## chromium tribromide, nanosheet
LDA results
theoretical band gap: 1.28 eV